Calculated properties

Fe5Co (P-1); MEAM (force field); compression modulus: 189 GPa
monoclinic Al₄Ga₄N₅As₃ (Cm, no. 8), Vac_Al⁰ (next to 2 N), relative to the pure elements, supercell of 32 atoms; DFT-r2SCAN; formation energy: 2.8 eV
tetragonal Ga₂Ir₂La (P4/nmm, no. 129); PET-OMAD-S (machine-learned potential); formation enthalpy: -0.7 eV/atom
monoclinic Ti₂ZrHfS₈ (C2/m, no. 12), free-standing 2D crystal, thickness of 2 layers; DFT (LDA); ionisation energy: 6.2 eV
rhombohedral Ta₂LiKO₆ (R3, no. 146); DFT (LDA); electron effective mass: 1.07 m0
hexagonal SnAg₂La (P6₃/mmc, no. 194), Pb_Sn, 1 of 8 replaced; DFT-PBEsol; average DOS within approximately ±0.4 eV of the Fermi level: 0.616 states/eV per atom
Ta2Pt4Ni3 (C2/m), (001) surface, 22.6 Å film; DFT-HSE06; E_vac − E_F: 4.7 eV
ZnGa2SnN4 (Pmm2), neutral Ga vacancy, 32-atom cell; r2SCAN+rVV10 (remark: doubtful: the moment doesn't fit the electron count, so bands are partly filled on this k-mesh); net spin magnetic moment per cell: 2.877 μ_B; largest on-site spin moment: 0.710 μ_B
tetragonal CuCoTi₂ (P4mm, no. 99); DFT-r2SCAN; average DOS within approximately ±0.4 eV of the Fermi level: 0.712 states/eV per atom; spin polarization P close to the Fermi level: -15.53 %; largest on-site spin moment: 1.699 μ_B
orthorhombic Rh₄CdMg₇ (Imma, no. 74), distant dopant pair; DFT (LDA) (remark: doubtful: it includes the strain energy of another functional's geometry); pair binding energy (negative = bound): 0.016 eV
tetragonal InPt₂Mg (I4/mmm, no. 139); PET-OMat-S (machine-learned potential); lowest zone-centre optic mode frequency (negative when imaginary): 72.82 cm⁻¹
YRuCo2Ga4 (R-3m); BEEF-vdW; average DOS within approximately ±0.4 eV of the Fermi level: 0.594 states/eV per atom
rhombohedral Ru₄Cr₉ (R-3m, no. 166), Mn_Ru (16-fold site), 1 of 16 replaced; DFT-r2SCAN (remark: doubtful); average DOS within approximately ±0.4 eV of the Fermi level: 0.974 states/eV per atom; spin polarization P close to the Fermi level: -1.61 %; net spin magnetic moment per cell: 1.382 μ_B; largest on-site spin moment: 3.527 μ_B
monoclinic Ga₂Ni₄La₂Ca (C2/m, no. 12); PET-OMat-S (machine-learned potential); lowest zone-centre optic mode frequency (negative when imaginary): 63.43 cm⁻¹
trigonal Ni₂ZrLaGe₂(11-20) surface (P-3m1, no. 164), 4.2 Å thin film; PET-OMat-S (machine-learned potential); surface energy σ: 1.4 J/m²
In2Te3 (R-3c), (0001) surface, 6.7 Å film; DFT-r2SCAN; surface energy σ: 0.1 J/m²
orthorhombic Al₅GaN₆ (Amm2, no. 38), Vac_N⁰ (site 5 of 6), cell size N_atoms = 48; DFT-r2SCAN; net spin magnetic moment per cell: 1 μ_B; largest on-site spin moment: 0.051 μ_B
rhombohedral SnCr₂MnO₆ (R3, no. 146); r2SCAN0; calculated widest gap in the density of states around E_F: 4.491 eV; calculated energy gap between occupied and unoccupied states: 4.491 eV; largest on-site spin moment: 4.381 μ_B
orthorhombic Pt₂RhB (Pmmn, no. 59), Pt_Rh⁰, relative to the pure elements, supercell of 32 atoms; PET-MAD-S 1.6 (machine-learned potential); formation energy: 0.1 eV
Y2PdGe (Amm2), (110) surface, 11.5 Å film; DFT-PBEsol; surface energy σ: 1.2 J/m²
trigonal AlTa₂Zr₃C₂(11-20) surface (P3m1, no. 156), 7.9 Å thin film; DFT-HSE06 (remark: doubtful: it includes the strain energy of another functional's geometry); surface energy σ: 2.4 J/m²
orthorhombic Ga₂In₂IrSr (Pmma, no. 51), Vac_Ir⁰, relative to the pure elements, supercell of 24 atoms; PET-MAD-S 1.6 (machine-learned potential); formation energy: 2.1 eV
rhombohedral WB₂(11-20) surface (R-3m, no. 166), 9.0 Å thin film; DFT-PBEsol; E_vac − E_F: 5.0 eV
rhombohedral Hf₂Te₃ (R-3, no. 148), Nᵢ⁰, cell size N_atoms = 30; MS1; average DOS within approximately ±0.4 eV of the Fermi level: 0.425 states/eV per atom